{"compound": "GdRbO2", "space_group": "#166", "system": "N substitutional on O, 1 in 14", "method": "PBEsol", "remark": "doubtful", "lattice constant a [Å]": 3.526, "lattice constant c [Å]": 19.36, "mean distance from the doped site to its 3 nearest neighbours [Å]": 2.376, "change in volume per atom [%]": 0.479}
{"compound": "ordered Cs0.5Rb0.5Ag3Te2", "space_group": "#12", "method": "rev-vdW-DF2", "hole mass (harmonic mean over directions) [m_e]": 0.546}
{"compound": "SrMgZnGa2", "space_group": "I-4m2", "system": "Cd substituting for Ga, 1 in 10", "method": "GAM", "density of states within about 0.4 eV of the Fermi level [states/eV per atom]": 0.448}
{"compound": "NiPd", "system": "(11-20) thin film, about 8 Å thick, with Pt for the outermost Pd", "method": "r2SCAN", "computed band gap [eV]": 0.00}
{"compound": "RhKCs2F6", "space_group": "#225", "system": "Ba substitutional on K, 1 in 4", "method": "r2SCAN", "net spin moment of the cell [μB]": 1, "largest spin moment on one atom [μB]": 0.266}
{"compound": "Cu3AsTe4", "space_group": "#31", "method": "r2SCAN", "lattice constant a [Å]": 8.421, "lattice constant b [Å]": 7.234, "lattice constant c [Å]": 6.947, "density [g/cm³]": 6.089, "mean distance to the nearest neighbour [Å]": 2.555, "shortest distance between two atoms [Å]": 2.530}
{"compound": "ordered Hf0.75Ti0.25SSe", "space_group": "#164", "system": "neutral Ti self-interstitial, 36-atom cell, from the pure elements", "method": "SevenNet-l3i5+D3(BJ) (machine-learned potential)", "formation energy [eV]": -1.67}
{"compound": "Al3Fe6Zr2Hf", "space_group": "#71", "method": "PBEsol", "density of states within about 0.4 eV of the Fermi level [states/eV per atom]": 1.016, "spin polarisation near the Fermi level [%]": -46.38, "shear modulus (Hill average) [GPa]": 98.66, "Young's modulus (Hill average) [GPa]": 250.5, "highest zone-centre vibration of the computed cell [cm⁻¹]": 329.4, "largest spin moment on one atom [μB]": 0.506}
{"compound": "PbO2", "space_group": "Pnma", "method": "MS-B86bl", "remark": "doubtful: it includes the strain energy of another functional's geometry", "formation energy [eV per atom]": -0.57, "lab value": "PbO2 (tetragonal, P42/mnm): formation enthalpy -277 kJ/mol"}
{"compound": "Sc5PSe4", "space_group": "#87", "system": "I substitutional on Se, 1 in 12", "method": "PBEsol", "density of states within about 0.4 eV of the Fermi level [states/eV per atom]": 0.523}
{"compound": "Hf2ZrS", "space_group": "#63", "method": "PBEsol", "density of states within about 0.4 eV of the Fermi level [states/eV per atom]": 0.605, "shear modulus (Hill average) [GPa]": 64.50, "Young's modulus (Hill average) [GPa]": 167.2, "Poisson's ratio (Hill average)": 0.296, "longitudinal speed of sound in a polycrystal [km/s]": 4.537, "transverse speed of sound in a polycrystal [km/s]": 2.441}
{"compound": "Au2Ga2Sb", "space_group": "P63/mmc", "system": "(0001) surface, 6.4 Å film", "method": "HSE06", "remark": "doubtful: it includes the strain energy of another functional's geometry", "surface energy [J/m²]": 0.63}
{"compound": "ZnCo2Si", "system": "(110) thin film, about 11 Å thick (on the ordered crystal's own axes), with Fe for the outermost Co", "method": "HSEsol", "computed band gap [eV]": 0.00}
{"compound": "Zr6CuGa2", "space_group": "P31m", "system": "Sn substituting for Ga, 1 in 12", "method": "r2SCAN", "lattice constant a [Å]": 7.814, "lattice constant c [Å]": 3.463, "mean distance from the doped site to its 9 nearest neighbours [Å]": 3.008, "change in volume per atom [%]": 0.692}
{"compound": "CrCa3N3(001)", "space_group": "#63", "system": "12.5 Å film", "method": "LDA", "work function [eV]": 2.33}
{"compound": "CaSr2BN3", "space_group": "#123", "method": "SCAN+rVV10", "computed band gap [eV]": 1.18}
{"compound": "Mn3Nb2Ge", "space_group": "#166", "system": "neutral vacancy on the Ge sublattice, 24-atom cell", "method": "r2SCAN", "density of states within about 0.4 eV of the Fermi level [states/eV per atom]": 0.920, "spin polarisation near the Fermi level [%]": -5.74, "largest spin moment on one atom [μB]": 2.741}
{"compound": "ordered In0.1Ga0.5Al0.4P0.6Sb0.4", "space_group": "#8", "method": "PBEsol", "formation energy [eV per atom]": -0.23}
{"compound": "Ge5Se6", "space_group": "#12", "method": "LDA", "density of states within about 0.4 eV of the Fermi level [states/eV per atom]": 0.417}
{"compound": "TiCuGe", "space_group": "#139", "system": "Bi substitutional on Ge, 1 in 18", "method": "r2SCAN+D3(BJ)", "substitution energy [eV]": 1.95}
{"compound": "La3Al2I2", "space_group": "P-1", "system": "neutral Al-on-I antisite (next to 5 La), 28-atom cell", "method": "PBEsol", "density of states within about 0.4 eV of the Fermi level [states/eV per atom]": 0.742}
{"compound": "ordered Hf0.75Zr0.25Sb0.5As0.5", "space_group": "#156", "method": "r2SCAN", "density of states within about 0.4 eV of the Fermi level [states/eV per atom]": 0.285}
{"compound": "ordered Ta0.5Nb0.5Mo(110)", "space_group": "#123", "system": "4.5 Å film", "method": "LDA", "density of states within about 0.2 eV of the Fermi level [states/eV per atom]": 1.446}
{"compound": "chromium tetraboride", "space_group": "#58", "method": "BEEF-vdW", "computed band gap [eV]": 0.00}